{"compound": "alpha-BeO4S", "method": "TPSS", "remark": "doubtful", "hole effective mass m_h* harmonically averaged over directions [m_0]": 6.964}
{"compound": "Sn2ZrTiO6", "space_group": "P4/mmm", "system": "at 4 GPa", "method": "DFT (PBEsol)", "a [Å]": 4.010, "unit cell dimension c [Å]": 7.936, "density ρ [g/cm³]": 6.147, "average distance from each atom to its closest neighbor [Å]": 2.115, "shortest bond length from Ti to its first coordination sphere [Å]": 1.883, "largest Ti–ligand distance in the first coordination shell [Å]": 2.005}
{"compound": "MoSi6W2", "space_group": "C222, orthorhombic", "method": "DFT (PBE)", "a [Å]": 4.613, "lattice parameter b [Å]": 7.998, "unit cell dimension c [Å]": 6.632, "density ρ [g/cm³]": 8.580, "average distance from each atom to its closest neighbor [Å]": 2.572, "shortest bond length from W to its first coordination sphere [Å]": 2.587}
{"compound": "YInN2", "space_group": "P4/nmm", "method": "HSE06@PBE", "theoretical energy gap [eV]": 1.7}